| Formula | Symmetry | Case | Functional | Remark | Result |
|---|---|---|---|---|---|
| Fe | Im-3m, No. 229 | B interstitial, ferromagnetic state, most favorable site, B–Fe coordination number 6 | RPBE | rough, from a coarse k-mesh | trace of the relaxation volume tensor 11.9 Å3 |
| Ge-I | - | Pt at a substitutional site, lowest-energy configuration for each charge state | r2SCAN meta-GGA | the spin is unsure | relaxation volume (charge state -1, electron reservoir at the VBM) 0.2 Å3; charge-state -1 relaxation volume, Fermi level pinned to the conduction band edge -7.3 Å3; minimum dE_f/dε over defect orientations for biaxial tensile strain in the (001) plane, q = -1, E_F at the VBM -102 meV/%; (dE_f/dε_∥)_max over orientations, (001) biaxial strain, tension positive, q = -1, E_F = E_VBM 50 meV/%; lowest slope of formation energy vs. tensile strain among defect orientations, uniaxial stress along [110], charge -1, Fermi level at the valence band maximum -92 meV/%; maximum strain derivative of the defect formation energy over orientations, uniaxial tension along [110], charge state -1, Fermi level at the VBM 24 meV/% |
| Nb | Im-3m, No. 229 | Rh at a substitutional site | RPBE | the same calculation in PBEsol missed its lab check | trace of the relaxation volume tensor -5.4 Å3; biaxial strain coefficient of the formation energy, (110) plane, tensile strain positive 29 meV/%; slope of defect formation energy vs. axial tensile strain, uniaxial stress in the [100] direction 16 meV/% |
| hafnon (HfSiO4) | - | As interstitial, at the energy minimum of the migration path | DFT (PBEsol) | a rival form or path lies close; not checked against measurements | relaxation volume (charge state +3, electron reservoir at the VBM) 17.1 Å3; charge-state +3 relaxation volume, Fermi level pinned to the conduction band edge 28.1 Å3 |
| zinc-blende GaAs | F-43m | Be on Ga's site, in its lowest form at each charge | r2SCAN meta-GGA | - | relaxation volume (charge state -1, electron reservoir at the VBM) -12.8 Å3; charge-state -1 relaxation volume, Fermi level pinned to the conduction band edge -30.5 Å3; formation energy shift per percent of tensile biaxial (001) strain, q = -1, at E_F = E_V 66 meV/%; strain derivative of the defect formation energy under uniaxial tension along [110], charge state -1, Fermi level at the VBM 33 meV/% |
| beta-Si3N4 | P63/m, No. 176 | Fe interstitial, lowest-energy configuration for each charge state | DD-r2SCAN | not checked against measurements | relaxation volume (charge state +1, electron reservoir at the VBM) 1.8 Å3; charge-state +1 relaxation volume, Fermi level pinned to the conduction band edge 4.1 Å3 |
| ZB InP | - | Sn dopant on an In site next to antisite P on the In sublattice, lowest-energy configuration for each charge state | HSE06 hybrid DFT | the pair may not be bound; an unsure charge correction | relaxation volume (charge state +3, electron reservoir at the VBM) -8.7 Å3; charge-state +3 relaxation volume, Fermi level pinned to the conduction band edge 33.9 Å3 |
| SiC | P63mc | O on Si's site at the double Shockley stacking fault (6,2) on (0001), 4H polytype, Zhdanov numbers counted towards the Si face, charge 0 | r2SCAN (VASP) | - | V_rel (far from the fault) -0.1 Å3 |